Calculated properties

ZnCd3Te2Se2 (Cmm2, orthorhombic)
functional: PET-OMat-S (machine-learned potential)
Hill shear modulus: 16.26 GPa
polycrystalline Young's modulus (Hill): 43.02 GPa
maximum zone-centre vibrational frequency of the computational cell: 169.4 cm-1
ΔE_mix vs. P-43m ZnCd3Te4 and P-43m ZnCd3Se4: 13.90 meV atom⁻¹

lanthanum aluminate (LaAlO3) (I4/mcm, tetragonal), neutral Al vacancy (V_Al), 40-atom cell, from the pure elements
functional: DFT (PBE)
E_form: 11.71 eV